Computed values

With r2SCAN+D4, we obtain for HgUO₄ (R3̄m, No. 166) an energy of formation of -2.29 eV/atom. Calculations on MgZnSn2O6 (R3) with hybrid DFT (HSE06) yield a calculated band gap of 3.92 eV. With DFT (r2SCAN), we obtain for NaBiCl₄ (I4₁/a, No. 88) an energy of formation of -1.42 eV/atom. Calculations on Pd₄GaSi₃ (R3, No. 146) with r2SCAN+rVV10 yield a density of 8.57 g/cm³, an energy above competing phases of 133 meV/atom, a cohesive energy of 4.83 eV/atom and a states at Fermi level of 0.36 per eV per atom. With DFT (PBEsol), we obtain for Rb₂P₃ (Fmmm, No. 69) (carriers: holes, per-atom: 0.1) a logarithmic mean energy of the phonons that couple with 0.1 holes per atom of 25.0 meV. With r2SCAN+rVV10, we obtain for ScCl₃ (R3̄, No. 148) a highest vibration at Γ, without the longitudinal shift of 358 cm⁻¹, a strongest Raman line between 120 and 400 cm⁻¹ of 277 cm⁻¹, a scattering efficiency of the strongest Raman line between 120 and 400 cm⁻¹ of 201.4 10⁻⁹ per cm and steradian, a scattering efficiency of all the Raman lines between 120 and 400 cm⁻¹, longitudinal ones aside of 410.2 10⁻⁹ per cm and steradian and a share of the strongest Raman line between 120 and 400 cm⁻¹ in the spectrum's area of 45 %. With DFT (r2SCAN), we obtain for LiAlW₂N₄ (P3̄m1, No. 164) a calculated band gap of 0.45 eV. Calculations on In2Te3Se2 (C2/m) with r2SCAN+rVV10, averaged at 300 K yield a mean hole mass of 0.42 mₑ.